Computed values

SiMe3(NEt2) adsorbed on amorphous SiO2 with 4.1 F per nm², coverage 0.69 per nm², intact by RPBE-D3//r2SCAN+rVV10 (remark: not checked against measurements; one small patch, and a learned potential made the glass; the surface is metastable, as it has a lower form) -> adsorbate binding energy E_b (more negative = stronger binding) -0.63 eV
underdense amorphous InGaZnO4 of density 5.53 g/cm³, In atom (bonded to 5 O; to 6 O without the defect; 3.86 Å from the defect) at interstitial H (charge -1; as a hydroxyl; nearest metals Ga at 2.3 Å, Ga at 2.4 Å, Ga at 3.0 Å, Ga at 3.0 Å and Ga at 3.1 Å) by LAK on r2SCAN geometries (remark: such values missed their lab check, which had only other elements; a learned potential made the glass; metals trap two of the electrons, and in HSE06 such forms are almost never as stable as charge +1; includes a lasting rearrangement of the glass) -> C_Q (e²qQ/h) of ¹¹⁵In 261 MHz
stepped Mo(321) with one Mo atom at a depth of 4.0 Å replaced by P by BEEF-vdW on rescaled rev-vdW-DF2 geometries (remark: the same calculation in rev-vdW-DF2 missed its lab check on pure metals) -> formation energy of substitutional P at the Mo site relative to PH3(g) − 3/2 H2(g) and Mo(s) 0.06 eV
amorphous Al2O3 with 7.2 OH per nm², Br atom (bonded to Si; Br-Si 2.21 Å; one of 2 alike) of intact adsorbed SiBr4, coverage 0.90 per nm² by r2SCAN ΔSCF on r2SCAN+rVV10 geometries (remark: its lab check passed, but had no case like this; one small patch, and a learned potential made the glass; the surface is metastable, as it has a lower form; at best metastable, as a reacted form is lower) -> Br 3d5/2 binding energy (referenced to the vacuum level of the adsorbate-free surface, calibrated to one measured line) 74.62 eV